| crystal | symmetry | case | functional | remark | ionization potential [eV] | observed |
|---|---|---|---|---|---|---|
| Cs2CuAuCl2Br4 | No. 139 | (100) slab, film thickness 7.5 Å | HSE06 hybrid DFT | - | 6.7 | - |
| FeSeO4 | No. 31 | (100) slab, film thickness 11.9 Å | HSE06 hybrid DFT | not the ground state | 7.2 | - |
| Ca4N2BrI | No. 166 | (11-20) slab, film thickness 9.3 Å | HSE06 hybrid DFT | - | 3.9 | - |
| CaPtH4 | Immm | (100) surface, 7.7 Å film | DFT-LDA | - | 5.6 | - |
| AlBN2 | No. 7 | (010) slab, film thickness 5.6 Å | TM | - | 5.0 | - |
| SnGe2Se2Te | Cmc21 | (110) surface, 5.7 Å film | TPSS | - | 4.5 | - |
| K2MgGeSe4 | - | (100) film, about 12 Å thick (on the ordered crystal's own axes), with S for the outermost Se | HSE06 hybrid DFT | - | 6.4 | - |
| Hf2ZrTiS8 | No. 6 | freestanding sheet, 2-layer-thick film | HSE06+D3 | - | 6.8 | - |
| Mg3HfTi2N6 | No. 12 | (010) slab, film thickness 13.8 Å | optB88-vdW | - | 4.4 | - |
| BaPb4Se5 | No. 71 | (010) slab, film thickness 6.2 Å | DFT (PBEsol) | - | 4.2 | - |
| YAsSe | No. 62 | (010) slab, film thickness 7.7 Å | vdW-DF | - | 4.9 | - |
| AgAlS2 | No. 33 | (010) slab, film thickness 3.9 Å | mBEEF | - | 6.7 | - |
| BaSrCdAs2 | No. 36 | (100) slab, film thickness 6.7 Å | TM | - | 3.7 | - |
| Cs2NaScH6 | Fm-3m | (110) surface, 12.5 Å film | r2SCAN meta-GGA | - | 5.1 | - |
| ScPbIO6 | P312 | (11-20) surface, 10.7 Å film | HSE06 hybrid DFT | - | 8.0 | - |
| Sn3Se4 | No. 12 | (110) slab, film thickness 7.6 Å | MS-B86bl | - | 5.0 | - |
| Cd2Zn3S3Se2 | Imm2 | (100) surface, 4.0 Å film | HSEsol+SOC | - | 6.5 | - |
| ZnO | No. 108 | (110) slab, film thickness 9.0 Å | r2SCAN meta-GGA | - | 6.2 | ZnO (P63mc): ionisation energy 7.92 eV |
| ScGaN2 | No. 8 | (010) slab, film thickness 8.4 Å | r2SCAN meta-GGA | - | 4.3 | - |
| SnTe | No. 62 | freestanding sheet, 2-layer-thick film | r2SCAN+rVV10 | - | 4.2 | - |
| Ge3Si | No. 11 | (100) slab, slab thickness 13.7 Å, H-passivated | HSE06 hybrid DFT | - | 4.7 | - |
| FrRb4H5 | Immm | (100) surface, 6.4 Å film | HSE06 hybrid DFT | - | 3.5 | - |
| CsKC2 | No. 62 | (010) slab, film thickness 14.6 Å | SG4 | - | 3.2 | - |
| InGa2Al2P5 | I-4m2 | (100) surface, 3.9 Å film | HSE06 hybrid DFT | - | 5.9 | - |
| wurtzite-stannite Cu2CdGeSe4 | - | (110) slab, film thickness 10.4 Å | DFT-LDA | - | 5.0 | - |
| CaBi2S4 | No. 166 | freestanding sheet, 2-layer-thick film | PBEsol+D3 | - | 6.2 | - |
| In3AlO6 | No. 187 | (11-20) slab, film thickness 5.1 Å | r2SCAN+rVV10 | - | 6.1 | - |
| AlGa2N3 | No. 36 | (100) slab, film thickness 4.7 Å | r2SCAN meta-GGA | - | 5.7 | - |
| CdZn2S2Se | No. 186 | (10-10) slab, film thickness 10.3 Å | HSEsol | - | 6.4 | - |
| BaSiSe3 | No. 12 | (001) slab, film thickness 16.0 Å | HSE06 hybrid DFT | - | 5.5 | - |
| Mg2AgAlSe4 | No. 121 | (100) slab, film thickness 8.9 Å | HSE06 hybrid DFT | - | 6.5 | - |
| Li2CaBr4 | No. 12 | (110) slab, film thickness 4.0 Å | HISS | - | 8.1 | - |